DFT results

We ran ωB97M-V//r²SCAN+rVV10 on tetrakis(dimethylamido)hafnium adsorbed on a full inhibitor layer of butyl(dimethylamino)dimethylsilane (bound by SiMe2(nBu)(NMe2) + H* → SiC6H15* + C2H7N; 2.5 per nm²), less one molecule per cell, on OH-terminated amorphous HfO2 (6.7 OH nm⁻²) (1.19 nm² cell) (remark: not checked against measurements; includes a rearrangement of the surface; one patch of a glass that a learned potential made) and found that its molecular adsorption energy (negative if bound) is -0.85 eV.

We ran rev-vdW-DF2//r²SCAN+rVV10 on (1,3-cyclohexadiene)(p-cymene)ruthenium adsorbed on a full inhibitor layer of butanethiol (bound by BuSH → C4H9S* + ½ H2; 5.6 per nm²), less one molecule per cell, on bare TiN(100) surface (1.78 nm² cell) (remark: not checked against measurements; the reference layer relaxed to a lower form) and found that its molecular adsorption energy (negative if bound) is -0.61 eV.